## MgCu4Sn-type MgLuNi₄
PET-OMat-S (machine-learned potential) results
volume: 13.8 Å^3/atom